Computed values

Q: What does GW (G₀W₀@HSE06) give for La(SeO4)Br [Pc] (start: HSE06)?
A: The theoretical bandgap is 5.82 eV.

Task: estimate the hybrid DFT (HSE06) result for NbIBr$_{3}$ [C2, no. 5].
Answer: theoretical bandgap 1.24 eV

Task: estimate the DFT (PBE) result for Ba$_{3}$Cu$_{2}$ZnAs$_{3}$ [P-62m, no. 189].
Answer: theoretical bandgap 0.00 eV

Q: What does r2SCANh give for Li$_{4}$TiO$_{4}$ [Fmm2, no. 42]?
A: The theoretical bandgap is 6.27 eV.

Q: What does hybrid DFT (HSE06) give for LiAgGa2S4 [I-4]?
A: The theoretical bandgap is 3.21 eV.

Q: What does r2SCANh give for LaTiN2F [Imm2]?
A: The theoretical bandgap is 2.01 eV.

Task: estimate the DFT (r2SCAN) result for ZrTiAgZn [F-43m, no. 216].
Answer: theoretical bandgap 0.00 eV

Q: What does r2SCAN+rVV10 give for RbAu$_{2}$PS$_{4}$ [I222, no. 23]?
A: The theoretical bandgap is 1.72 eV.